Simulation summary

Compound	Space group	Method	Formation enthalpy [eV/atom]
Ti15IrS32	R3m	r2SCAN meta-GGA	-1.41